Simulation summary

amorphous Hf2Si2O5N2, reaction Hf-O + H2O → Hf-OH + H-O of one molecule with one Hf-O bond, at one 2.21 Å bond picked for a low transition state, with the attacked Hf bonded to 6 O, and the leaving O to 3 Hf at angles of 99° and 137° to the bond; transition-state theory on r²SCAN+rVV10 (remark: not checked against measurements; a learned potential made the glass; other bonds change too; the attacked bond doesn't fully break; no tunnelling or back reaction); base-10 logarithm of the ZPE-inclusive rate prefactor in s⁻¹ at 25 °C: 14.6; base-10 logarithm of the ZPE-inclusive rate prefactor in s⁻¹ at 400 °C: 13.8; base-10 logarithm of the ZPE-inclusive rate prefactor in s⁻¹ at 900 °C: 13.6
organosilicate glass (SiCOH) with CH3/Si = 2/3 (Si27C18O45H54 model), reaction Si-O + H2S → Si-SH + H-O of one molecule with one Si-O bond, at one 1.64 Å bond selected for a low product energy, attacked Si coordinated by 3 O and 1 C, leaving O by 2 Si, Si–O–Si angle 134°; transition-state theory on r²SCAN+rVV10 (remark: not checked against measurements; the glass is a bond-switching model; rough, as the saddle's unstable mode wasn't resolved; no tunnelling or back reaction); base-10 logarithm of the ZPE-inclusive rate prefactor in s⁻¹ at 25 °C: 11.4; log10 rate coefficient (s⁻¹, molecule already at the bond, 400 °C): -4.0; base-10 logarithm of the ZPE-inclusive rate prefactor in s⁻¹ at 400 °C: 11.1; log10 rate coefficient (s⁻¹, molecule already at the bond, 900 °C): 2.4; base-10 logarithm of the ZPE-inclusive rate prefactor in s⁻¹ at 900 °C: 11.0
organosilicate glass (SiCOH) with one methyl group to three Si (modelled as Si30C10O55H30), reaction Si-O + HF → Si-F + H-O of one molecule with one Si-O bond, at one 1.64 Å bond picked for a low transition state, with the attacked Si bonded to 3 O and 1 C, and the leaving O to 2 Si at an angle of 124° to the bond; transition-state theory on r²SCAN+rVV10 (remark: not checked against measurements; the glass is a bond-switching model; no tunnelling or back reaction); base-10 logarithm of the ZPE-inclusive rate prefactor in s⁻¹ at 900 °C: 12.2
hydrogenated amorphous silicon carbonitride (SiCN:H) with 39% H (modelled as Si36N22C28H54), reaction Si-C + H2S → Si-SH + H-C of one molecule with one Si-C bond, at one 1.84 Å bond picked as typical, with the attacked Si bonded to 2 N and 2 C, and the leaving C to 2 H and 2 Si at angles of 106°, 113° and 114° to the bond; transition-state theory on r²SCAN+rVV10 (remark: not checked against measurements; the glass is a bond-switching model; no tunnelling or back reaction); base-10 logarithm of the ZPE-inclusive rate prefactor in s⁻¹ at 900 °C: 13.1
Si44N62H26 model of a-SiN:H with 20% hydrogen content, reaction Si-H + H2 → Si-H + H2 of one molecule with one Si-H bond, at one Si–H bond of length 1.49 Å chosen for a low saddle-point energy, with nearest neighbours 1 H and 3 N for the attacked atom and 1 Si for the leaving atom; transition-state theory on r²SCAN+rVV10 (remark: not checked against measurements; the glass is a bond-switching model; other bonds change too; no tunnelling or back reaction); base-10 logarithm of the ZPE-inclusive rate prefactor in s⁻¹ at 25 °C: 12.3; log10 rate coefficient (s⁻¹, molecule already at the bond, 400 °C): -3.8; log₁₀ k_eff (effective rate per bond in s⁻¹, equilibrium with 1 bar gas, 400 °C): -9.3; base-10 logarithm of the ZPE-inclusive rate prefactor in s⁻¹ at 400 °C: 12.0; log10 rate coefficient (s⁻¹, molecule already at the bond, 900 °C): 2.7; log₁₀ k_eff (effective rate per bond in s⁻¹, equilibrium with 1 bar gas, 900 °C): -2.5
Sc2O3 (amorphous), reaction Sc-O + H2O → Sc-OH + H-O of one molecule with one Sc-O bond, at one representative 2.31 Å Sc–O bond, attacked Sc coordinated by 7 O, leaving O by 4 Sc at 90°, 100° and 132° to that bond; transition-state theory on r²SCAN+rVV10 (remark: not checked against measurements; a learned potential made the glass; other bonds change too; includes the molecule's move from another atom, where it may react more easily; rough, as the saddle's unstable mode wasn't resolved; a higher saddle may lie on the way; no tunnelling or back reaction); base-10 logarithm of the ZPE-inclusive rate prefactor in s⁻¹ at 25 °C: 12.1; base-10 logarithm of the ZPE-inclusive rate prefactor in s⁻¹ at 400 °C: 12.5; base-10 logarithm of the ZPE-inclusive rate prefactor in s⁻¹ at 900 °C: 12.6
Al2SiO5 (amorphous), reaction Si-O + H2O → Si-OH + H-O of one molecule with one Si-O bond, for one representative 1.6 Å Si–O bond, attacked Si coordinated by 4 O, leaving O by 2 Si, Si–O–Si angle 137°; transition-state theory on r²SCAN+rVV10 (remark: not checked against measurements; a learned potential made the glass; other bonds change too; includes the molecule's move from another atom, where it may react more easily; rough, as the saddle's unstable mode wasn't resolved; the attacked bond doesn't fully break; a higher saddle may lie on the way; no tunnelling or back reaction); base-10 logarithm of the ZPE-inclusive rate prefactor in s⁻¹ at 25 °C: 12.5; base-10 logarithm of the ZPE-inclusive rate prefactor in s⁻¹ at 400 °C: 12.6; base-10 logarithm of the ZPE-inclusive rate prefactor in s⁻¹ at 900 °C: 12.6
amorphous sp² network of BN, reaction B-N + NH3 → B-NH2 + H-N of one molecule with one B-N bond, for one representative 1.46 Å B–N bond, attacked B coordinated by 3 N, leaving N by 3 B, at 106° and 128° to the breaking bond; transition-state theory on r²SCAN+rVV10 (remark: not checked against measurements; the glass is a bond-switching model; other bonds change too; the highest of 2 saddles; the molecule is no longer intact at the start; no tunnelling or back reaction); base-10 logarithm of the ZPE-inclusive rate prefactor in s⁻¹ at 25 °C: 14.9; log10 rate coefficient (s⁻¹, molecule already at the bond, 400 °C): 0.3; base-10 logarithm of the ZPE-inclusive rate prefactor in s⁻¹ at 400 °C: 13.7; log10 rate coefficient (s⁻¹, molecule already at the bond, 900 °C): 5.7; base-10 logarithm of the ZPE-inclusive rate prefactor in s⁻¹ at 900 °C: 13.4
Si36O75H6 model of amorphous SiO2 with a 1:6 OH-to-Si ratio, reaction Si-OH + H2 → Si-H + H2O of one molecule with one Si-OH bond, at a representative 1.62 Å Si–O bond, with the attacked Si coordinated by 4 O, and the leaving O by 1 H and 1 Si at 124° to that bond; transition-state theory on r²SCAN+rVV10 (remark: not checked against measurements; the glass is a bond-switching model; no tunnelling or back reaction); base-10 logarithm of the ZPE-inclusive rate prefactor in s⁻¹ at 25 °C: 11.7; log10 rate coefficient (s⁻¹, molecule already at the bond, 400 °C): -5.1; log₁₀ k_eff (effective rate per bond in s⁻¹, equilibrium with 1 bar gas, 400 °C): -10.8; base-10 logarithm of the ZPE-inclusive rate prefactor in s⁻¹ at 400 °C: 11.5; log10 rate coefficient (s⁻¹, molecule already at the bond, 900 °C): 1.8; log₁₀ k_eff (effective rate per bond in s⁻¹, equilibrium with 1 bar gas, 900 °C): -3.4
TiO2 (amorphous), reaction Ti-O + H2O → Ti-OH + H-O of one molecule with one Ti-O bond, at one Ti–O–Ti linkage of 146°, 1.82 Å breaking bond selected for a low-energy final state, target Ti bonded to 5 O, leaving O to 2 Ti; transition-state theory on r²SCAN+rVV10 (remark: not checked against measurements; a learned potential made the glass; other bonds change too; the attacked bond doesn't fully break; no tunnelling or back reaction); base-10 logarithm of the ZPE-inclusive rate prefactor in s⁻¹ at 25 °C: 13.7; base-10 logarithm of the ZPE-inclusive rate prefactor in s⁻¹ at 400 °C: 13.3; base-10 logarithm of the ZPE-inclusive rate prefactor in s⁻¹ at 900 °C: 13.1
hydrogenated amorphous silicon, with 10% H (modelled as H12Si108), reaction Si-Si + H2 → Si-H + H-Si of one molecule with one Si-Si bond, at one 2.44 Å bond picked as typical, with the attacked Si bonded to 4 Si, and the leaving Si to 4 Si at angles of 99°, 107° and 132° to the bond; transition-state theory on r²SCAN+rVV10 (remark: not checked against measurements; a learned potential made the glass; other bonds change too; the highest of 4 saddles; rough, as the saddle's unstable mode wasn't resolved; no tunnelling or back reaction); base-10 logarithm of the ZPE-inclusive rate prefactor in s⁻¹ at 25 °C: 13.5; log10 rate coefficient (s⁻¹, molecule already at the bond, 400 °C): -3.2; base-10 logarithm of the ZPE-inclusive rate prefactor in s⁻¹ at 400 °C: 12.7; log10 rate coefficient (s⁻¹, molecule already at the bond, 900 °C): 3.3; base-10 logarithm of the ZPE-inclusive rate prefactor in s⁻¹ at 900 °C: 12.4
borophosphosilicate glass with three B and two P to 14 Si (modelled as Si28B6P4O75), reaction P-O + H2O → P-OH + H-O of one molecule with one P-O bond, at one 1.56 Å bond picked as typical, with the attacked P bonded to 4 O, and the leaving O to 1 P and 1 Si at an angle of 151° to the bond; transition-state theory on r²SCAN+rVV10 (remark: not checked against measurements; the glass is a bond-switching model; other bonds change too; the highest of 2 saddles; the H passes by way of another atom; includes the molecule's move from another atom, where it may react more easily; a higher saddle may lie on the way; no tunnelling or back reaction); base-10 logarithm of the ZPE-inclusive rate prefactor in s⁻¹ at 25 °C: 15.0; log10 rate coefficient (s⁻¹, molecule already at the bond, 400 °C): -2.1; base-10 logarithm of the ZPE-inclusive rate prefactor in s⁻¹ at 400 °C: 14.1; log10 rate coefficient (s⁻¹, molecule already at the bond, 900 °C): 4.6; base-10 logarithm of the ZPE-inclusive rate prefactor in s⁻¹ at 900 °C: 13.9